Simulation summary

* Ruddlesden-Popper ZrBa2O4: r²SCAN+rVV10 Debye mean of the sound speeds 3.49 km/s, highest sound speed in any direction 6.25 km/s, lowest sound speed in any direction 2.71 km/s, acoustic impedance of a polycrystal 35.0 MRayl, least lattice thermal conductivity at 300 K by Cahill's model 0.91 W/(m K)
* hexagonal AlPtMg2 (space group P63/mmc): r²SCAN+rVV10 (remark: metallic, and in good metals electrons carry most of the heat) Debye mean of the sound speeds 3.33 km/s, highest sound speed in any direction 5.58 km/s, lowest sound speed in any direction 2.98 km/s, acoustic impedance of a polycrystal 33.6 MRayl, least lattice thermal conductivity at 300 K by Cahill's model 0.84 W/(m K)
* tetragonal InKTe2 (space group I4/mcm): r²SCAN+rVV10 Debye mean of the sound speeds 1.83 km/s, highest sound speed in any direction 3.49 km/s, lowest sound speed in any direction 1.49 km/s, acoustic impedance of a polycrystal 14.2 MRayl, least lattice thermal conductivity at 300 K by Cahill's model 0.32 W/(m K)
* cubic La3SbO (space group Pm-3m): r²SCAN+rVV10 (remark: metallic, and in good metals electrons carry most of the heat) Debye mean of the sound speeds 2.30 km/s, highest sound speed in any direction 4.20 km/s, lowest sound speed in any direction 1.96 km/s, acoustic impedance of a polycrystal 30.0 MRayl, least lattice thermal conductivity at 300 K by Cahill's model 0.51 W/(m K)
* NaCuZrSe3 (space group Pnma): r²SCAN Debye mean of the sound speeds 1.96 km/s, highest sound speed in any direction 4.74 km/s, lowest sound speed in any direction 0.97 km/s, acoustic impedance of a polycrystal 17.7 MRayl, least lattice thermal conductivity at 300 K by Cahill's model 0.48 W/(m K)
* trigonal ordered HgTe0.2Se0.8 (space group P3m1): r²SCAN+rVV10 (remark: metallic, and in good metals electrons carry most of the heat) Debye mean of the sound speeds 1.35 km/s, highest sound speed in any direction 3.17 km/s, lowest sound speed in any direction 1.08 km/s, acoustic impedance of a polycrystal 22.8 MRayl, least lattice thermal conductivity at 300 K by Cahill's model 0.30 W/(m K)
* tetragonal Zr3Ge (space group P42/n): r²SCAN (remark: metallic, and in good metals electrons carry most of the heat) Debye mean of the sound speeds 3.22 km/s, highest sound speed in any direction 5.51 km/s, lowest sound speed in any direction 2.71 km/s, acoustic impedance of a polycrystal 36.1 MRayl, least lattice thermal conductivity at 300 K by Cahill's model 0.74 W/(m K)
* Cu2HgO4 (space group P-1): r²SCAN Debye mean of the sound speeds 1.67 km/s, highest sound speed in any direction 6.13 km/s, lowest sound speed in any direction 1.04 km/s, acoustic impedance of a polycrystal 24.4 MRayl, least lattice thermal conductivity at 300 K by Cahill's model 0.65 W/(m K)
* rhombohedral GeAs2Se4 (space group R-3m): r²SCAN+rVV10 Debye mean of the sound speeds 2.45 km/s, highest sound speed in any direction 4.64 km/s, lowest sound speed in any direction 1.90 km/s, acoustic impedance of a polycrystal 21.6 MRayl, least lattice thermal conductivity at 300 K by Cahill's model 0.56 W/(m K)